When VMnO₂S₂ (space group Pm, #6) is calculated with PBEsol, the shortest distance from O to its first shell of neighbours is 1.766 Å and the longest distance from O to its first shell of neighbours is 1.967 Å.

We ran r²SCAN on AlIn₃Cu₄O₈ (space group P2/m, #10) and found that its shortest distance from O to its first shell of neighbours is 1.838 Å and its longest distance from O to its first shell of neighbours is 2.224 Å.

We ran LDA on Ti₃ZrO₈ (space group C2/m, #12) and found that its shortest distance from O to its first shell of neighbours is 1.921 Å and its longest distance from O to its first shell of neighbours is 2.065 Å.

When ZnSnMg₄O₆ (space group P2/m, #10) is calculated with PBEsol, the shortest distance from O to its first shell of neighbours is 2.043 Å and the longest distance from O to its first shell of neighbours is 2.409 Å.

We ran PBEsol on Ga₃AlO₆ (space group Cm, #8) and found that its shortest distance from O to its first shell of neighbours is 1.834 Å and its longest distance from O to its first shell of neighbours is 2.068 Å.

We ran PBE on Mn₂K₂O₃ (space group P2₁/c, #14) and found that its shortest distance from O to its first shell of neighbours is 2.010 Å and its longest distance from O to its first shell of neighbours is 2.148 Å.

We ran PBE on SnGa₄O₈ (space group C2/m, #12) and found that its shortest distance from O to its first shell of neighbours is 1.855 Å and its longest distance from O to its first shell of neighbours is 2.122 Å.

We ran PBE on β-Li₂SO₄ (space group P2₁/c, #14) and found that its shortest distance from O to its first shell of neighbours is 1.489 Å and its longest distance from O to its first shell of neighbours is 1.495 Å.

When θ-Al₂O₃ (space group C2/m, #12) is calculated with LDA, the shortest distance from O to its first shell of neighbours is 1.754 Å and the longest distance from O to its first shell of neighbours is 1.984 Å.

We ran PBEsol on a two-dimensional crystal of ZnMgSn₆O₈ (in-plane strain: +4%, biaxial) (remark: doubtful) and found that its shortest distance from O to its first shell of neighbours is 2.020 Å and its longest distance from O to its first shell of neighbours is 2.288 Å.

When NbBiBa₂O₆ (space group Amm2, #38) is calculated with r²SCAN (remark: doubtful), the shortest distance from O to its first shell of neighbours is 1.857 Å and the longest distance from O to its first shell of neighbours is 2.283 Å.

When Ba2ScNbO6 (space group Pmm2) (-1.2% biaxial strain in the (010) plane) is calculated with PBEsol (remark: doubtful), the shortest distance from O to its first shell of neighbours is 1.896 Å.

We ran PBE on ZnMg₅O₆ (space group C2/m, #12) and found that its shortest distance from O to its first shell of neighbours is 2.111 Å and its longest distance from O to its first shell of neighbours is 2.163 Å.

We ran PBEsol on Zn₅Mg₃O₈ (space group Cm, #8) and found that its shortest distance from O to its first shell of neighbours is 1.962 Å and its longest distance from O to its first shell of neighbours is 1.996 Å.

We ran PBEsol on MnNi3O4 (space group P2/m) and found that its shortest distance from O to its first shell of neighbours is 2.073 Å and its longest distance from O to its first shell of neighbours is 2.106 Å.

When WHfO₅ (space group Pm, #6) is calculated with PBEsol, the shortest distance from O to its first shell of neighbours is 1.792 Å and the longest distance from O to its first shell of neighbours is 2.139 Å.

When tetragonal CsO₂ (-2% (001) biaxial strain) is calculated with r²SCAN (remark: doubtful), the shortest distance from O to its first shell of neighbours is 1.328 Å and the longest distance from O to its first shell of neighbours is 1.328 Å.

When GeSiO₄ (space group P2, #3) is calculated with r²SCAN, the shortest distance from O to its first shell of neighbours is 1.616 Å and the longest distance from O to its first shell of neighbours is 1.742 Å.

We ran PBE on Hf₂S₃O (space group P2₁, #4) and found that its shortest distance from O to its first shell of neighbours is 2.104 Å and its longest distance from O to its first shell of neighbours is 2.110 Å.

We ran PBEsol on GeSi₂O₆ (space group C2, #5) and found that its shortest distance from O to its first shell of neighbours is 1.633 Å.

When Na3LiNb4O12 (space group C2) is calculated with r²SCAN, the shortest distance from O to its first shell of neighbours is 1.873 Å and the longest distance from O to its first shell of neighbours is 2.285 Å.

When InCu₂ScO₄ (space group C2/m, #12) is calculated with PBEsol, the shortest distance from O to its first shell of neighbours is 1.812 Å and the longest distance from O to its first shell of neighbours is 1.819 Å.

When CuGaW2O8 (space group P2) is calculated with PBE, the shortest distance from O to its first shell of neighbours is 1.827 Å and the longest distance from O to its first shell of neighbours is 2.253 Å.

When Li4NbCu3O8 (space group C2/m) is calculated with PBEsol, the shortest distance from O to its first shell of neighbours is 1.907 Å and the longest distance from O to its first shell of neighbours is 2.163 Å.